Computed values

freestanding (110)-oriented rutile TiO2 (P42/mnm) film 6 cation layers thick, 2×1 cell, bare, doped with 2 Sm for Ti and 1 O vacancy per 38 Å² cell, dopants in the middle layers by r2SCAN+rVV10 (remark: not checked against measurements) -> mean effective coordination number (ECoN) of Sm 7.0, ⟨d_bond⟩ of Sm 2.388 Å, average net Bader charge per Sm atom 2.17 e, shortest Sm–Sm distance 3.72 Å, closest Sm-to-O-vacancy distance 3.22 Å, average change in bond vectors far from the dopants 0.04 Å